Within r2SCAN shifted to the HSE06 gap, NaTlZrF6 [P-31c] is found to have a n∞ of 1.52, a high-frequency dielectric constant ε∞ of 2.30, a n at 589 nm of 1.53, a birefringence Δn at long wavelengths of 0.003, a 589 nm birefringence of 0.003 and a νd of 46.
CrAsSe3 [Pnma] was studied in r2SCAN+rVV10 shifted to the HSE06 gap, where its n∞ equals 3.50, its high-frequency dielectric constant ε∞ equals 12.3, its n at 589 nm equals 4.21, its birefringence Δn at long wavelengths equals 0.202, its 589 nm birefringence equals 0.568 and its photon energy hν at the 1 per micron onset of direct absorption equals 1.40 eV.
Within r2SCAN+rVV10 shifted to the HSE06 gap, Cs2SrMgI6 [Fm-3m] is found to have a n∞ of 1.89, a high-frequency dielectric constant ε∞ of 3.56, a n at 589 nm of 1.94, a νd of 23, a photon energy hν at the 1 per micron onset of direct absorption of 4.42 eV and a calculated offset of the absorption onset above the band gap of 0.41 eV.
Tl3Zn2NiF9 [P-3m1] was studied in r2SCAN+U shifted to the HSE06 gap, where its n∞ equals 1.83, its high-frequency dielectric constant ε∞ equals 3.33, its n at 589 nm equals 1.86, its birefringence Δn at long wavelengths equals 0.000, its 589 nm birefringence equals 0.001 and its νd equals 34.